Simulation summary

| Crystal | Symmetry | Case | Theory | Electronic density of states near the Fermi level (within about 0.2 eV) [states/eV per atom] |
|---|---|---|---|---|
| (010)-oriented ordered InAs₀.₂₅Sb₀.₇₅ surface | C2/m | 8.3 Å slab | r²SCAN+D3(BJ)-ATM | 0.500 |